Computed values

According to r²SCAN, an O atom (of a hydroxyl; neighbours In at 2.17 Å (which has 6 O), In at 2.18 Å (6 O), In at 2.37 Å (4 O); H at 0.990 Å; 0.99 Å from the defect) at interstitial H (charge -1; as a hydroxyl; nearest metals Zn at 2.2 Å, In at 2.6 Å, Ga at 2.6 Å, In at 2.7 Å and In at 2.8 Å) in amorphous InGaZnO₄ quenched at 3 K/ps (remark: such values missed their lab check; a learned potential made the glass; metals trap two of the electrons, and in HSE06 such forms are almost never as stable as charge +1; includes a lasting rearrangement of the glass) has a ¹⁷O quadrupole coupling constant (C_Q) of -5.11 MHz and a quadrupole asymmetry parameter η of 0.79.